Computed values

* potassium tetraiodoaurate (P2_1/c), neutral H interstitial, 24-atom cell, μ_i = μ_i(pure element): r²SCAN formation energy 0.74 eV
* CuPd3Ba3, thin film exposing the (001) face, ~15 Å thick, indexed on the ordered crystal's axes, outermost Pd replaced by Rh: optB88-vdW work function 1.59 eV
* SnTaSe2 (P-6m2), (11-20) surface plane, 5.1 Å thick film: r²SCAN work function 4.71 eV
* Al4Cu3Mn (P4/mmm), neutral missing Al atom (14-fold site), calculated in a cell of 32 atoms: TM density of states within about 0.4 eV of the Fermi level 0.335 states/eV per atom, spin polarisation near the Fermi level -4.45 %, net spin moment of the cell 10.97 μB, largest spin moment on one atom 2.740 μB